PBEsol on HSE06 geometries run on InGaZnO4 [P2/m], W on In's site next to a vacancy of Ga, Ga and Zn ordered in rows, charge +1, spin 1/2, on the In site with 6 O at a mean 2.19 Å, about C1 symmetry, nucleus: Ga with 5 O at 1.81 to 2.15 Å, 2.15 Å from the atom with the most spin (remark: not fully relaxed; the isotropic part lacks core polarization) finished: isotropic hyperfine parameter a(⁶⁹Ga) = -44.5 MHz, Ga-69 dipolar hyperfine constant A_dip (A∥ = A_iso + 2A_dip) = 0.42 MHz
PBE0-D3(BJ)//ωB97X-D3(BJ) run on the gas-phase dissociation Rh(thd)(CO)2 → Rh(CO)2 + thd, thd: 2,2,6,6-tetramethyl-3,5-heptanedionato (remark: not checked against measurements) finished: bond cleavage energy at 0 K = 4.16 eV
HSE06 run on tetragonal (P42/nmc) Hf0.5Zr0.5O2 with Dy on 18.8% of the cation sites and compensating vacancies on 4.69% of the O sites, stress-free, one quasi-random Hf13Zr13Dy6O61 cell (remark: not checked against measurements; the tetragonal cell is distorted, and is tetragonal only on average; nearer to cubic than to tetragonal; 4f levels left out) finished: calculated VBM–CBM gap (counting any defect levels) = 5.61 eV
PBE0-D3(BJ)//ωB97X-D3(BJ) run on the gas-phase dissociative electron attachment e⁻ + InMe(NCO) → In(NCO) + CH3⁻ (remark: not checked against measurements) finished: 0 K thermochemical threshold energy = 0.74 eV